{"compound": "MoSi₂C₃", "space_group": "P3m1", "method": "TPSS", "theoretical band gap [eV]": 0.00}
{"compound": "SnSi₂O₆", "space_group": "C2", "method": "rVV10", "formation energy [eV/atom]": -2.39}